Computed values

Compound, Space group, Theory, n(Zn 3d) per atom summed over filled states, Normalized first moment of the occupied Zn 3d projected density of states about the VBM [eV], n(Au 5d) per atom summed over filled states, Normalized first moment of the occupied Au 5d projected density of states about the VBM [eV], n(C 2p) per atom summed over filled states, Normalized first moment of the occupied C 2p projected density of states about the VBM [eV]
C8H16Au2N8Zn, No. 12, r2SCAN+rVV10, 10, -4.77, 9.5, -3.46, 2.7, -4.94